Computed values

Task: estimate the r²SCAN result for Cu2MgGeTe4 (I-42m).
Answer: surface energy of the most stable (001) termination 0.269 J/m2

Q: What does r2SCAN+rVV10 give for LaTa2Ge2 (I4/mmm) (face: (0 0 1))?
A: The surface energy of the most stable (001) termination is 0.94 J/m2.

Task: estimate the r²SCAN result for Sc3Bi2Te (I4/mmm) (face: (0 0 1)).
Answer: surface energy of the most stable (001) termination 0.48 J/m2

Q: What does r²SCAN give for zinc-blende BeS (F4̄3m)?
A: The surface energy of the most stable (001) termination is 1.21 J/m2.